Calculated properties

crystal	space group	method	remark	result
Ca8Cr7NbO32	I222	r²SCAN+U	the magnetic order is undecided	maximum atomic magnetic moment μ$_{max}$ 0.17 μB; saturation magnetisation μ_0M_s 0.02 T; energy advantage of parallel spin alignment over the best alternative arrangement 0.0 meV per magnetic atom
Mo$_{3}$Cu$_{8}$SO$_{19}$F	Pm	HSE	-	maximum atomic magnetic moment μ$_{max}$ 0.75 μB; saturation magnetisation μ_0M_s 0.19 T
MoZrSr$_{2}$O$_{6}$	P2$_{1}$/c	r²SCAN	-	maximum atomic magnetic moment μ$_{max}$ 0.98 μB; saturation magnetisation μ_0M_s 0.00 T; energy advantage of parallel spin alignment over the best alternative arrangement -16 meV per magnetic atom
Zr4Ni5Sn4	P-43m	r²SCAN	the magnetic order is undecided	maximum atomic magnetic moment μ$_{max}$ 0.16 μB; saturation magnetisation μ_0M_s 0.01 T; abs(P(E$_{F}$)) 62 %; energy advantage of parallel spin alignment over the best alternative arrangement 4 meV per magnetic atom
Pt$_{3}$MnSe$_{7}$	P-3	r²SCAN+rVV10	-	maximum atomic magnetic moment μ$_{max}$ 4.24 μB; saturation magnetisation μ_0M_s 0.00 T; energy advantage of parallel spin alignment over the best alternative arrangement -100 meV per magnetic atom
MoFeP	P-62m	r²SCAN	-	maximum atomic magnetic moment μ$_{max}$ 1.76 μB; saturation magnetisation μ_0M_s 0.00 T; abs(P(E$_{F}$)) 0.00 %; energy advantage of parallel spin alignment over the best alternative arrangement -51 meV per magnetic atom
MoAgO$_{3}$	R-3c	r²SCAN	-	maximum atomic magnetic moment μ$_{max}$ 0.11 μB; saturation magnetisation μ_0M_s 0.04 T; abs(P(E$_{F}$)) 8 %
Sc$_{4}$Ni$_{5}$Mg$_{10}$O$_{21}$	C2/m	HSE	the magnetic order is undecided	maximum atomic magnetic moment μ$_{max}$ 1.70 μB; saturation magnetisation μ_0M_s 0.06 T; energy advantage of parallel spin alignment over the best alternative arrangement -44 meV per magnetic atom
AgCu$_{2}$Ti$_{3}$	P4/nmm	r²SCAN	the magnetic order is undecided	maximum atomic magnetic moment μ$_{max}$ 0.83 μB; saturation magnetisation μ_0M_s 0.00 T; abs(P(E$_{F}$)) 0.00 %; energy advantage of parallel spin alignment over the best alternative arrangement -3 meV per magnetic atom
FeLa$_{2}$LiO$_{6}$	I-42m	r²SCAN+U	the magnetic order is undecided	maximum atomic magnetic moment μ$_{max}$ 2.42 μB; saturation magnetisation μ_0M_s 0.24 T; energy advantage of parallel spin alignment over the best alternative arrangement 0.0 meV per magnetic atom
Fe$_{6}$BAs$_{2}$	P-62m	r²SCAN	the magnetic order is undecided	maximum atomic magnetic moment μ$_{max}$ 2.64 μB; saturation magnetisation μ_0M_s 1.58 T; abs(P(E$_{F}$)) 29 %; energy advantage of parallel spin alignment over the best alternative arrangement 4 meV per magnetic atom
Ru$_{2}$Cr$_{2}$La$_{3}$SrO$_{12}$	P1	r²SCAN	-	maximum atomic magnetic moment μ$_{max}$ 2.28 μB; saturation magnetisation μ_0M_s 0.15 T; abs(P(E$_{F}$)) 100 %; energy advantage of parallel spin alignment over the best alternative arrangement 13.4 meV per magnetic atom
CrGaO$_{4}$	Cmcm	r²SCAN+U	-	maximum atomic magnetic moment μ$_{max}$ 0.80 μB; saturation magnetisation μ_0M_s 0.00 T; energy advantage of parallel spin alignment over the best alternative arrangement -2 meV per magnetic atom
MnSiTe$_{3}$	P-31m	r²SCAN	-	maximum atomic magnetic moment μ$_{max}$ 4.19 μB; saturation magnetisation μ_0M_s 0.31 T; abs(P(E$_{F}$)) 100 %; energy advantage of parallel spin alignment over the best alternative arrangement 25.6 meV per magnetic atom
Fe3Pd13	Amm2	r²SCAN	-	maximum atomic magnetic moment μ$_{max}$ 3.56 μB; saturation magnetisation μ_0M_s 0.72 T; abs(P(E$_{F}$)) 61 %; energy advantage of parallel spin alignment over the best alternative arrangement 58 meV per magnetic atom
IrBa$_{2}$NaO$_{6}$	Fm-3m	r²SCAN	-	maximum atomic magnetic moment μ$_{max}$ 0.72 μB; saturation magnetisation μ_0M_s 0.00 T; abs(P(E$_{F}$)) 0.00 %; energy advantage of parallel spin alignment over the best alternative arrangement -15 meV per magnetic atom